Computed values

| Compound | Symmetry | System | Method | Remark | Surface energy [J/m2] |
|---|---|---|---|---|---|
| (001)-oriented Al1 N1 O1 Zn1 surface | #109 | - | r²SCAN | may be polar | 1.24 |
| (0001)-oriented Li1 Mg1 Sc1 Se2 Te1 surface | #160 | - | r²SCAN | - | 0.32 |
| (010)-oriented Ba1 La1 S4 Sc2 Se2 Tl1 surface | #9 | - | r²SCAN | - | 0.50 |
| (100)-oriented Li1 Ni1 Sc1 Si1 surface | #216 | ISPIN = 1 | r²SCAN | may be polar | 1.66 |